Computed values

* AlAuSc (P-62m, no. 189): r2SCAN+SOC N(E) within ~0.2 eV of E_F 0.290 states/eV per atom
* AlCo3Ni4 (P2/m, no. 10), cell parameters taken from Co3CuNi4: HSE N(E) within ~0.2 eV of E_F 0.268 states/eV per atom, spin polarization P close to the Fermi level -16.52 %, largest atomic spin magnetic moment 2.017 μ_B
* Ga4NAsSb2 (P3m1): r²SCAN N(E) within ~0.2 eV of E_F 0.173 states/eV per atom
* Te2Zr (P6_3mc, no. 186): DFT-LDA N(E) within ~0.2 eV of E_F 0.367 states/eV per atom
* Co3FePt3 (Cm, no. 8): GGA-PBEsol N(E) within ~0.2 eV of E_F 0.953 states/eV per atom, spin polarization P close to the Fermi level -50.64 %, largest atomic spin magnetic moment 2.796 μ_B
* CdSeSnTe (P4/mmm, no. 123): GGA-PBEsol N(E) within ~0.2 eV of E_F 0.184 states/eV per atom, mean carrier speed at the Fermi energy 7.568 10⁵ m/s
* Ag2AuNi (P4/mmm, no. 123), at a pressure of 1.5 GPa: GGA-PBEsol (remark: doubtful: the average over energy may be far from the value at the Fermi level itself, and can even change the other way) N(E) within ~0.2 eV of E_F 0.624 states/eV per atom
* N2ScTi (P4/mmm, no. 123), cell parameters taken from ScZrN2: TM N(E) within ~0.2 eV of E_F 0.342 states/eV per atom, mean carrier speed at the Fermi energy 5.613 10⁵ m/s